First-principles data

interstitial H near the interface of SiO2 on relaxed Si0.75Ge0.25(001), 8.6 Å into the Si0.75Ge0.25 from interface 1, bonded to 2 Si at charge +1, bonded to 1 Si at charge -1
functional: TASK
remark: one site in one model; shallow levels aren't counted; its depth differs with its charge
lowest-energy charge state with the Fermi level at the Si$_{0.75}$Ge$_{0.25}$ valence band edge: 1 e
thermodynamically stable charge state at E$_F$ = E$_{CBM}$ in Si$_{0.75}$Ge$_{0.25}$: -1 e

Si vacancy near the pseudomorphic Si/Si$_{0.75}$Ge$_{0.25}$(001) interface, 7.6 Å deep in Si$_{0.75}$Ge$_{0.25}$ from interface 1, site coordinated by 1 Ge and 3 Si
functional: HISS
remark: one site in one model; shallow levels aren't counted; a broken-symmetry spin state
lowest-energy charge state with the Fermi level at the Si$_{0.75}$Ge$_{0.25}$ valence band edge: 1 e
thermodynamically stable charge state at E$_F$ = E$_{CBM}$ in Si$_{0.75}$Ge$_{0.25}$: -1 e

Ti_Si associated with H near the HfO$_2$/SiO$_2$/Si$_{0.75}$Ge$_{0.25}$(001) interface, Si$_{0.75}$Ge$_{0.25}$ strained to Si, 3.2 Å deep in Si$_{0.75}$Ge$_{0.25}$, from interface 1 at its top (001) face bordering SiO$_2$
functional: TASK
remark: one site in one model; shallow levels aren't counted; the passivant doesn't stay bonded at the defect; includes a wider rearrangement of the stack
lowest-energy charge state with the Fermi level at the Si$_{0.75}$Ge$_{0.25}$ valence band edge: 1 e
thermodynamically stable charge state at E$_F$ = E$_{CBM}$ in Si$_{0.75}$Ge$_{0.25}$: -1 e